Computed values

[r²SCAN ΔSCF] gallium antimonide-I, silicon at the antimony position paired with an antimony vacancy (Si(Sb)–V(Sb)), charge +2, atom: Sb with 4 Ga at 2.60 to 2.69 Å, 4.4 Å from the defect (remark: such values missed their lab check, which had only other elements; one k-point can split like atoms by about 0.3 eV): Sb 3d core-level shift (CLS) referenced to the ideal bulk crystal = 0.48 eV, initial-state contribution to the Sb 3d core-level shift relative to the perfect crystal = 0.48 eV, final-state contribution to the Sb 3d core-level shift relative to the perfect crystal = 0.00 eV